Calculated properties

We ran HISS on trigonal TiMoP2 [P-3m1] and found that its density of electronic states g(E) within roughly 0.2 eV on either side of the Fermi level is 0.280 states/eV per atom and its mean Fermi velocity ⟨vF⟩ is 4.466 10⁵ m/s.